HSE06 ΔSCF on r²SCAN+rVV10 geometries predicts that an O atom (bonded to C; one of 5 alike) of intact adsorbed dicobalt hexacarbonyl tert-butylacetylene on InGaZnO4 (amorphous, bare surface) (adsorbed at a surface density of 0.86 × 10¹⁴ per cm²) (remark: not checked against measurements; one small patch, and a learned potential made the glass; less sure, as electrons probably drifted into a level that the hole pulls down) has a core-level O 1s binding-energy shift (relative to O bonded to C in gaseous CCTBA) of -0.02 eV.